Compound; Symmetry; Method; Remark; Result
orthorhombic Ge₃Pb₅; Fmm2; HSE06; doubtful: it includes the strain energy of another functional's geometry; formation energy 0.27 eV atom⁻¹
rhombohedral ZnInPTe; R3m; BLYP; -; "elastic tensor component C44 20.26 GPa; isotropic Poisson ratio (VRH) 0.264; polycrystalline longitudinal elastic wave velocity vl 3.987 km/s; speed of sound (shear waves, polycrystal) 2.259 km/s; Debye characteristic temperature from elastic data 240.3 K"